First-principles data

## (101)-oriented alpha-cristobalite SiO2 with a silanol number of 4.9 OH/nm2 (all single silanols), reaction O-SiHCl2* + OH → O-SiCl2* + H2O (hydrogen abstraction by a radical; following O-H* + SiHCl3 → O-SiHCl2* + HCl; the grafted Si is bonded to one O of the surface), 1.63 nm² cell
HSE06-D3(BJ)//r²SCAN+rVV10 results
remark: not checked against measurements
net energy change from isolated reactants to isolated products: -1.23 eV
ΔE (separated reactants → adsorbed products, before desorption): -1.59 eV
energy required to desorb the gaseous product: 0.36 eV

## scission of surface-bound CHCHCH into surface-bound C2H2 and CH on the Co/Si termination of CoSi2(110)
rev-vdW-DF2 results
remark: not checked against measurements
ΔE_r (each adsorbed species calculated separately): 0.79 eV

## elementary step NH3* ⟶ NH2* + H* on a Rh(211) surface precovered with hexafluoroacetylacetonate at 1.7 nm⁻², 1.78 nm² cell, hfac: hexafluoroacetylacetonate
rev-vdW-DF2 results
remark: not checked against measurements; the layer has a lower arrangement that the search missed; the search may have missed a lower arrangement of the layer
ΔE_r (each adsorbed species calculated separately): 0.02 eV

## CH3OH* → CH3* + OH* on C6H6/Mo(321) (C6H6 precoverage = 1.2 nm⁻²), 1.67 nm² cell
r²SCAN+rVV10//rev-vdW-DF2 results
remark: not checked against measurements
ΔE_r (each adsorbed species calculated separately): -2.52 eV

## otherwise hydrogen-terminated Si(001) 2x1 surface with rebonded SB-type steps, reaction Cl* + H* → HCl(g) (recombinative desorption) at two neighbouring rebonded atoms at a step's foot (Si-Cl and Si-H), 4.73 nm² cell
ωB97M-V//r²SCAN+rVV10 results
remark: not checked against measurements
net reaction energy to the desorbed, separated products: 3.53 eV

## reaction TiCp2* + H* → Ti(Cp)* + CpH* on Si/Ti-terminated C54-TiSi2(131) (axes a < b < c)
r²SCAN+rVV10//rev-vdW-DF2 results
remark: this method puts whole depositions too far uphill; an adsorbate's ring lies on the surface, and has nearly left its metal
ΔE_r (each adsorbed species calculated separately): 0.60 eV

## reaction ZrCp2Cl2* + Al(CH3)3* → ZrCp2Cl* + Al(CH3)3Cl* on Al-terminated D023-ZrAl3(110)
optB88-vdW//rev-vdW-DF2 results
remark: this method puts whole depositions too far uphill
ΔE_r (each adsorbed species calculated separately): 0.05 eV

## reaction MoBr4* + SiH3* → MoBr3* + SiH3Br* on Si-terminated hexagonal MoSi2(10-11)
RPBE//rev-vdW-DF2 results
remark: this method puts whole depositions too far uphill; the surface itself rearranges
ΔE_r (each adsorbed species calculated separately): 0.13 eV

## reaction Al(CH3CH(CH2)CH3)Cl* → AlCl* + CH3CH(CH2)CH3* on Al/Cu-terminated η2-CuAl(001) (axes b < c < a)
optB88-vdW//rev-vdW-DF2 results
remark: this method puts whole depositions too far uphill
ΔE_r (each adsorbed species calculated separately): -0.04 eV

## BPSG with an atomic ratio B:P:Si = 3:2:14 (modeled as Si28B6P4O75), reaction Si-O + HCl → Si-Cl + H-O of one molecule with one Si-O bond, at one 1.61 Å bond picked as typical, with the attacked Si bonded to 4 O, and the leaving O to 2 Si at an angle of 147° to the bond
r²SCAN+rVV10 results
remark: this method missed its lab check on reaction energies; the glass is a bond-switching model
product-state energy with the free molecule plus empty glass as the zero of energy (negative = more stable): 1.17 eV

## loss of one F atom from adsorbed Al(CH3)F to the surface, forming Al(CH3)* and F*, on Al-terminated Ni2Al3(10-11)
rev-vdW-DF2 results
remark: this method puts whole depositions too far uphill
ΔE_r (each adsorbed species calculated separately): -0.29 eV

## Al(C2H5)3* + NiCl2* → Al(C2H5)3Cl* + NiCl* on NiAl(100) (Al termination)
r²SCAN+rVV10//rev-vdW-DF2 results
remark: this method puts whole depositions too far uphill
ΔE_r (each adsorbed species calculated separately): 0.08 eV